Computed values

1. a-SiO₂ slab with 4.1 surface OH per nm², reaction O-H* + HfCp(NMe2)3 → O-Hf(C5H5)(NMe2)2* + HNMe2 (HfCp(NMe2)3 = (cyclopentadienyl)tris(dimethylamido)hafnium) at a full inhibitor layer of butanoic acid (bound by nPrCOOH + OH* → C4H7O2* + H2O; 3.4 per nm²), 1.45 nm² cell, gas at 10 Pa: transition-state theory on optB88-vdW//r²SCAN+rVV10 (remark: not checked against measurements; from a constrained structure, not a true saddle; one patch of a glass that a learned potential made; the slab has a lower form; with estimated vibrations) Arrhenius activation energy of the reaction from the adsorbed state (250 °C) 1.19 eV, log10 of the rate constant of the reaction from the adsorbed state in s⁻¹ (250 °C) -1.2, log10 of the reaction probability per collision (250 °C) -9.9
2. amorphous Si₃N₄ film surface with NH₂ and NH site densities of 4.3 and 4.3 nm⁻², respectively, reaction N-H* + Hf(NMe2)4 → N-Hf(NMe2)3* + HNMe2 (Hf(NMe2)4 = tetrakis(dimethylamido)hafnium) at a full inhibitor layer of trichloro(propyl)silane (bound by Si(nPr)Cl3 + H* → SiC3H7Cl2* + HCl; 2.6 per nm²), less one molecule per cell,, 1.16 nm² cell, gas at 10 Pa: transition-state theory on HSE06-D3(BJ)//r²SCAN+rVV10 (remark: not checked against measurements; its edge-sharing tetrahedra may be unusually reactive; one patch of a glass that a learned potential made; the slab has a lower form; with estimated vibrations) Arrhenius activation energy of the reaction from the adsorbed state (250 °C) 1.16 eV, log10 of the rate constant of the reaction from the adsorbed state in s⁻¹ (250 °C) -2.7, log10 of the reverse rate constant in s⁻¹ (250 °C) 9.5, log10 of the reaction probability per collision (250 °C) -16.3